Simulation summary

| compound | symmetry | theory | result |
|---|---|---|---|
| Mn3Fe2CoNi3 | P4mm | r²SCAN | Fermi-level spin polarization magnitude 43 %; ferromagnetic stabilization energy relative to the lowest competing magnetic order 16 meV per magnetic atom |
| Fm-3m CaF2(111) on I41/amd LuPO4(100) | - | r2SCAN+rVV10 | work of separation (WoS) 1.11 J/m²; shortest distance across the interface 2.06 Å; interface dipole potential step ΔV -0.557 eV |
| Fm3̄m PbSe(100)/Ibam SiS₂(010) | - | r2SCAN+rVV10 with HSE06 band edges | valence band offset (PbSe relative to SiS₂) 2.41 eV; conduction band offset (PbSe relative to SiS₂) -1.15 eV |
| C2 Ta3 | P3̄m1, no. 164 | r²SCAN | net magnetic moment μ 0.00 Bohr magnetons per atom |